Calculated properties

Compound	Symmetry	Functional	Refractive index at 589 nm (nearly perpendicular to the bc plane)	Refractive index at 589 nm (at 7° from b)	Refractive index at 589 nm (at 9° from c)
USbSe₄	C2/m, No. 12	r²SCAN+rVV10 shifted to the HSE06 gap	3.12	4.20	4.33